{"compound": "amorphous SiO2 with 4.1 OH per nm²", "system": "band of the twist of CH2 bonded to C and N (mixed with the wag of CH2 bonded to C and N; one mode per cell) at the reacting site after the step O-H* + (O)2Hf(NEtMe)2* → (O)3Hf(NEtMe)* + HNEtMe (earlier: Hf(NEtMe)4 binds at O-H and loses NEtMe as HNEtMe, then the grafted group loses NEtMe as HNEtMe to another O-H), 1.5 nm² cell", "method": "rev-vdW-DF2", "remark": "such values missed their lab check in r2SCAN+rVV10; one small patch, and a learned potential made the glass; the product may have lower forms", "harmonic frequency [1/cm]": 1296}